First-principles data

compound	symmetry	case	theory	remark	result
organosilicate glass (SiCOH) with one methyl group to each Si (modelled as Si22C22O33H66)	-	reaction Si-O + CH3OH → Si-OCH3 + H-O of one molecule with one Si-O bond, mean over 3 typical bonds	r2SCAN+rVV10	barely checked against measurements; the glass is a bond-switching model; probably about 0.2 eV too low, to judge by coupled cluster on molecules	saddle-point energy (isolated molecule + pristine glass taken as zero) 1.44 eV; reaction barrier measured from the molecule's most stable state beside the bond 1.92 eV
Ta	P42/mnm	interstitial Ag	PBEsol on r2SCAN geometries	not checked against measurements	Ag defect formation energy (reference: elemental bulk Ag) 4.24 eV
0.25 ML O(fcc)/Ir(111)-(2×2)	-	Br atom (bonded to Si) of intact adsorbed SiBr4, adsorbate coverage of 0.98 per nm²	r2SCAN+rVV10	at best metastable, as a reacted form is lower	bond length d(Br-Si) 2.24 Å; vertical position with respect to the top non-H surface atom prior to adsorption 3.4 Å
clean Si(001)-2×1	-	band of the skeletal bend at C bonded to four Si (mixed with the motion of the slab's own bonds; symmetric Si-C stretch of C bonded to four Si; one mode per cell) at the reacting site after the step Si2H6(g) → Si2H5* + H* (at the two atoms of one dimer (bare Si and bare C)), 2.4 nm² cell	r2SCAN+rVV10	the product may have lower forms	weight of the assigned motion in the band 38 %
ferroelectric LiTaO$_{3}$	-	Li-site Ni	HSE	a further charge may be stable; this method missed its lab check	max. stable charge state q 3 e; lowest charge state that is stable -1 e
cubic ZnS	-	Na–H defect pair ($\mathrm{Na_{Zn}}$–$\mathrm{H_{i}}$), energetically preferred configuration in each charge state	r²SCAN	not checked against measurements	algebraically smallest eigenvalue of P$_{ij}$, the elastic dipole tensor, in the 0 charge state (positive if the crystal expands) 3.6 eV; intermediate eigenvalue of the elastic dipole tensor in charge state 0 (positive for lattice expansion) 9.6 eV; elastic dipole tensor, max. principal value (q = 0, > 0 for expansion) 9.6 eV
Al_3 on OH-covered monoclinic HfO$_{2}$(-111) (terminal OH: 2.3 nm⁻², bridging OH: 2.3 nm⁻²)	-	most stable structure that is 3D or stands on the surface	r2SCAN+rVV10	-	minimum Al–Al distance within the cluster 2.49 Å; d$_{min}$(O_surf) 1.87 Å; Σm_Hirshfeld over the cluster atoms (spin only) 0.6 μ_B; adhesion energy relative to the free cluster frozen in its supported geometry (positive = bound) 3.42 eV
non-crystalline In–Ga–Zn oxide with [In]:[Ga]:[Zn] = 2:3:1	-	In atom (bonded to 6 O; 2.58 Å from the defect) at an O vacancy (charge +2; the missing O was bonded to 1 In and 2 Ga; nearest metals Ga at 2.3 Å, Ga at 2.4 Å, In at 2.6 Å, Zn at 2.8 Å and Ga at 3.1 Å)	HSE06 on r2SCAN geometries	such values missed their lab check, which had only other elements; a learned potential made the glass; includes a lasting rearrangement of the glass	¹¹⁵In quadrupole coupling C_Q (eQV_zz/h) -304 MHz
a-ZnSnO$_{3}$	-	for a set of 5 structural models, each with 105 atoms	PBE0-D3(BJ) on r2SCAN+rVV10 geometries	a learned potential made the glass	theoretical median zone-centre band gap, inclusive of band-tail states 3.14 eV
reaction Rh(acac)(cod)* + O* → Rh(cyclo[CH2CH2CHCHCH2CHCHCH])(acac)* + OH* on Rh(100)	-	acac: acetylacetonate, cod: 1,5-cyclooctadiene	RPBE//rev-vdW-DF2	this method puts whole depositions too far uphill	reaction energy relative to isolated adsorbed species, without coadsorbate interactions -0.03 eV
amorphous In-Ga-Zn oxide (In:Ga:Zn = 2:1:3)	-	In atom (with a share of the trapped electrons; neighbours O at 2.25, 2.27, 2.31, 2.36 and 2.41 Å; nearest metal Zn at 3.03 Å; 1.91 Å from the defect) at an O vacancy (charge 0; the missing O was bonded to 3 In; nearest metals In at 1.9 Å, In at 2.0 Å, In at 2.6 Å, Ga at 2.7 Å and Ga at 3.2 Å)	r²SCAN	not checked against measurements; a learned potential made the glass; with the core hole its sign may differ	initial-state In 1s core-level shift (CLS) from the mean In binding energy in the defect-free film 0.41 eV; initial-state In 1s core-level binding energy shift relative to the same atom in the defect-free structure 0.27 eV
conversion of one W(CO)$_{6}$(g) with 4 CH$_{3}$CH$_{2}$OH(g) to W(s), releasing 6 CH$_{3}$CHO(g) and 2 CO$_{2}$(g)	-	-	ωB97M(2) with measured sublimation enthalpies	the same calculation in ωB97M-V missed its lab check	ΔH$_{rxn}$(298 K) 1.54 eV
NH$_{2}$/NH-terminated amorphous Si$_{3}$N$_{4}$ (4.3 NH$_{2}$/nm², 4.3 NH/nm²)	-	band of the symmetric N-C stretch of CH3 bonded to N (mixed with the rock of CH3 bonded to N; the higher in wavenumber of 2 such; 2 modes per cell) at the reacting site after the step N-H* + Hf(NMe2)4 → N-Hf(NMe2)3* + HNMe2, A$_{cell}$ = 1.2 nm²	r2SCAN+rVV10	not checked against measurements; one small patch, and a learned potential made the glass; the product may have lower forms	IR intensity per cell with the field normal to the surface 37 km/mol
short-circuited stack of SrO-terminated SrRuO$_{3}$(001) bottom electrode, tetragonal P4mm BaTiO$_{3}$ (001) film and Ir(001) top electrode	-	slab of 17 cation planes, TiO$_{2}$-terminated, cubic perovskite SrRuO$_{3}$ and fcc Ir strained to fit the film, sharp single-domain model, P directed toward the bottom interface	PBEsol on r2SCAN+rVV10 geometries	the same calculation in HSE06 missed its lab check; sensitive to spin; a band edge is near the Fermi level in r2SCAN+rVV10, so carriers may spill into the film	conduction-band offset from the electrode Fermi level (P away from the interface) 0.31 eV; n-type SBH (polarization into the interface) -0.01 eV; E$_{F}$ − E$_{V}$ at the interface that the polarisation points away from 1.51 eV; hole barrier height for polarization directed toward the interface 1.82 eV
amorphous InGaZn$_{4}$O$_{7}$ with an amorphous Al$_{2}$O$_{3}$ overlayer	-	O vacancy with added F (charge +1; 1.0 Å into the amorphous InGaZn4O7 from the interface; nearest its centre are F at 0.0 Å, In at 2.1 Å and In at 2.1 Å) in a stack	PBEsol on HSE06 geometries	atoms' shifts narrowly missed their lab check; one small model of the interface; includes a wider rearrangement of the stack	mean defect-induced chemical shift of the indium 3d binding energy (initial state, 2 atoms at 2.1 Å from the defect centre) 0.33 eV; defect-induced initial-state O 1s CLS of a single atom at 2.5 Å from the centre of the defect 0.70 eV; initial-state O 1s core-level shift (CLS) in binding energy due to the defect for a single atom at 2.6 Å from its centre (lower in value of 2 inequivalent sites there) 0.12 eV; defect-induced O 1s XPS binding energy shift in the initial-state approximation for the one atom of the higher-valued of 2 types located 2.6 Å from the center of the defect 0.77 eV; initial-state O 1s core-level shift (CLS) in binding energy due to the defect for a single atom at 2.7 Å from its centre (lower in value of 2 inequivalent sites there) -0.02 eV; defect-induced O 1s XPS binding energy shift in the initial-state approximation for the one atom of the higher-valued of 2 types located 2.7 Å from the center of the defect 0.27 eV
Si4O5N2 on Si(001)	-	added S atom (bonded to 2 Si at 2.10 to 2.12 Å with an angle of 95°; 4.0 Å into the amorphous Si4O5N2 from the interface) at an N dangling bond (backed by two Si) with S in place of the N (charge 0; 4.0 Å into the amorphous Si4O5N2 from the interface) in a stack	HSE	one small model of the interface	S IAO charge (ground state) -0.43 e